Formula & Case & Functional & Remark & Result \\
\hline
adsorbed Si$_{3}$H$_{8}$ reacting with adsorbed I to give adsorbed SiH$_{3}$SiH$_{2}$SiH$_{2}$ plus adsorbed HI on the Si-terminated (10-12) surface of TaSi$_{2}$ precovered with 6.5 I per nm² & in-plane cell area 1.53 nm² & RPBE//rev-vdW-DF2 & not checked against measurements; the surface itself rearranges; an adsorbed state may be short-lived; it may split as it lands; the search may have missed a lower arrangement of the layer & ΔE$_{rxn}$ (species adsorbed separately) 1.10 eV \\
adsorbed SiI$_{2}$OCH(CH$_{3}$)$_{2}$ splitting into adsorbed CH$_{3}$CH(CH$_{3}$)O and SiI$_{2}$ on the C54-TiSi$_{2}$(131) slab (Si/Ti-terminated, axes a < b < c) & - & r²SCAN+rVV10//rev-vdW-DF2 & not checked against measurements & ΔE$_{rxn}$ (species adsorbed separately) -0.09 eV \\
amorphous In2O3 & reaction In-O + NH3 → In-NH2 + H-O of one molecule with one In-O bond, at one 2.15 Å bond picked for a low product, with the attacked In bonded to 6 O, and the leaving O to 4 In at angles of 95°, 103° and 124° to the bond & rev-vdW-DF2 on r²SCAN+rVV10 geometries & the same calculation in r2SCAN+rVV10 missed its lab check on reaction energies; a learned potential made the glass; other bonds change too; the search is unsure in glasses with a metal & overall reaction energy from the free gas molecule and guest-free glass to the product (negative if downhill) 0.54 eV \\
reaction Ni(CH2CHCH2)(Cp)* → Ni(CH2CHCH2)* + (Cp)* on Al-terminated Ni2Al3(10-11) & - & optB88-vdW//rev-vdW-DF2 & this method puts whole depositions too far uphill & ΔE$_{rxn}$ (species adsorbed separately) -2.90 eV \\
Si(100)-(2×1):I with one I per dimer atom & etch step (*Si)2(*SiI)SiI + F2(g) → (*Si)2SiIF + *SiIF (F2 breaking the Si-Si dimer bond), simulation cell of 1.18 nm² & HSE06-D3(BJ)//r²SCAN+rVV10 & not checked against measurements; includes the strain of a crowded layer & reaction energy ΔE at the best site identified (product minus isolated reactants) -6.74 eV \\
the reaction Ru(Me-amd)(CO)2* → Ru(Me-amd)(CO)* + CO* on Al/Ru-terminated RuAl(110) & Me-amd: N,N'-dimethylacetamidinate & rev-vdW-DF2 & this method puts whole depositions too far uphill & ΔE$_{rxn}$ (species adsorbed separately) -0.12 eV \\
reaction Hhfac* → hfac* + H* on Al/Cu-terminated η2-CuAl(001) (axes b < c < a) & Hhfac: hexafluoroacetylacetone (enol), hfac: hexafluoroacetylacetonate & rev-vdW-DF2 & not checked against measurements & ΔE$_{rxn}$ (species adsorbed separately) -0.30 eV \\
F-terminated Ge(100)-(2×1), one F per dimer atom & etch step (*Ge)2(*GeF)GeF + Cl(g) → (*Ge)2GeClF + *GeF• (Cl• breaking the Ge-Ge dimer bond), surface area of 1.28 nm² per cell & HSE06-D3(BJ)//r²SCAN+rVV10 with a ωB97M-V cluster correction & not checked against measurements; without the halogen atom's spin-orbit coupling & reaction energy from the separated reactants to the product -2.46 eV \\
amorphous SiO_x network with stoichiometry x = 1.75 (represented by Si$_{40}$O$_{70}$) & reaction Si-O + HCl → Si-Cl + H-O of one molecule with one Si-O bond, 3 typical bonds, averaged & r²SCAN+rVV10 & this method missed its lab check on reaction energies; the glass is a bond-switching model & overall reaction energy from the free gas molecule and guest-free glass to the product (negative if downhill) 1.00 eV \\
amorphous SiO2 of ordinary density, built by bond switching & reaction Si-O + HBr → Si-Br + H-O of one molecule with one Si-O bond, at one 1.64 Å bond picked for a low transition state, with the attacked Si bonded to 4 O, and the leaving O to 2 Si at an angle of 113° to the bond & r²SCAN+rVV10 & this method missed its lab check on reaction energies; the glass is a bond-switching model & overall reaction energy from the free gas molecule and guest-free glass to the product (negative if downhill) 0.49 eV \\
Al(iPr-amd)(C$_{2}$H$_{5}$)$_{2}$* → Al(C$_{2}$H$_{5}$)$_{2}$* + iPr-amd* over Al-terminated NiAl(100) & iPr-amd: N,N'-diisopropylacetamidinate & RPBE//rev-vdW-DF2 & this method puts whole depositions too far uphill; a bond is so stretched that an adsorbate may be little more than its pieces & ΔE$_{rxn}$ (species adsorbed separately) -1.50 eV \\
reaction Ti(NH2)Cp2* + H* → Ti(NH2)(Cp)* + CpH* on N/Ti-terminated TiN(100) & - & r²SCAN+rVV10//rev-vdW-DF2 & this method puts whole depositions too far uphill & ΔE$_{rxn}$ (species adsorbed separately) 0.51 eV \\
reaction Hf(MeCp)2(NH2)* → Hf(MeCp)2(NH)* + H* on Hf/N-terminated HfN(100) & - & optB88-vdW//rev-vdW-DF2 & this method puts whole depositions too far uphill; an adsorbate's ring lies on the surface, and has nearly left its metal & ΔE$_{rxn}$ (species adsorbed separately) -0.77 eV \\
reaction Ir(EtCp)(chd)* + O* → Ir(cyclo[C(CH2CH2)CHCHCHCH])(chd)* + OH* on Ir(100) & chd: 1,3-cyclohexadiene & RPBE//rev-vdW-DF2 & this method puts whole depositions too far uphill; an adsorbed state has a lower form, perhaps behind a barrier; an adsorbate's ring lies on the surface, and has nearly left its metal & ΔE$_{rxn}$ (species adsorbed separately) -2.49 eV \\
decomposition of surface-bound CH$_{3}$CH$_{2}$I to surface-bound C$_{2}$H$_{5}$ and I on Mo(110) with 5.3 coadsorbed Br atoms per nm² & in-plane cell area 1.12 nm² & rev-vdW-DF2 & not checked against measurements; the layer rearranges into a higher form than its reference, and a lower one may exist & ΔE$_{rxn}$ (species adsorbed separately) -1.27 eV \\
the reaction Rh(CH3)(CO)2* → Rh(CO)2* + CH3* on Rh(100) & - & RPBE//rev-vdW-DF2 & this method puts whole depositions too far uphill & ΔE$_{rxn}$ (species adsorbed separately) -0.27 eV \\
reaction of adsorbed ZrBr$_{4}$ with adsorbed SiI$_{3}$ to adsorbed ZrBr$_{3}$ and adsorbed SiBrI$_{3}$ on Si-terminated ZrSi$_{2}$(021) (axes c < a < b) & - & optB88-vdW//rev-vdW-DF2 & this method puts whole depositions too far uphill; an adsorbed state has a lower form, perhaps behind a barrier & ΔE$_{rxn}$ (species adsorbed separately) 0.84 eV \\
CCHN* → CHC* + N* on Co/Si-terminated CoSi$_{2}$(110) & - & r²SCAN+rVV10//rev-vdW-DF2 & not checked against measurements & ΔE$_{rxn}$ (species adsorbed separately) 0.46 eV \\
the reaction CH3C(CH2)NCCH3* → CH3CNC(CH2)CH2* + H* on Al/Cu-terminated θ-CuAl2(101) & - & rev-vdW-DF2 & not checked against measurements & ΔE$_{rxn}$ (species adsorbed separately) 0.20 eV \\
HfF4(100) & ligand transfer F* + SiBr4 → Br* + SiFBr3, which hands Br to a top Hf atom (originally bonded to 6 F), 1.52 nm² cell & ωB97M-V//r²SCAN+rVV10 & not checked against measurements; the product has a lower form & ΔE (separated reactants → separated products) 0.07 eV; desorption energy (E$_{des}$) of the gas-phase product 0.87 eV \\
Si$_{3}$H$_{8}$(ads) → SiH$_{3}$SiH$_{2}$(ads) + SiH$_{3}$(ads) on Mo$_{3}$Si(110) (Si termination, Si precoverage 8.9 nm⁻²) & in-plane cell area 1.35 nm² & r²SCAN+rVV10//rev-vdW-DF2 & not checked against measurements & ΔE$_{rxn}$ (species adsorbed separately) -1.49 eV \\
hydroxylated α-Al$_{2}$O$_{3}$(0001) with 15.3 bridging OH/nm² & reaction O-H* + CoCp(CO)2 → O-Co(CO)2* + CpH (first ligand exchange), A = 1.37 nm² per surface cell & HSE06-D3(BJ)//r²SCAN+rVV10 & not checked against measurements; other bonds change too & energy of the separated products relative to the separated reactants 0.59 eV \\
amorphous TiO2 & reaction Ti-O + CH3OH → Ti-OCH3 + H-O of one molecule with one Ti-O bond, at one 1.93 Å bond picked for a low product, with the attacked Ti bonded to 5 O, and the leaving O to 2 Ti at an angle of 155° to the bond & PBE0-D3(BJ) on r²SCAN+rVV10 geometries & the same calculation in r2SCAN+rVV10 missed its lab check on reaction energies; a learned potential made the glass; other bonds change too; the search is unsure in glasses with a metal; the attacked bond doesn't fully break; includes a lasting rearrangement of the glass & overall reaction energy from the free gas molecule and guest-free glass to the product (negative if downhill) -0.12 eV \\
clean rutile-type GeO$_{2}$(110) & etch step *GeCl2 + HCl(g) → *GeCl2-Cl + H (on 1 O) (HCl splitting its H-Cl bond; once the site has reacted with 2 HCl), simulation cell of 1.07 nm² & r²SCAN+rVV10 & not checked against measurements; other bonds change too; sensitive to the slab's thickness & reaction energy from separated reactants to product -0.76 eV \\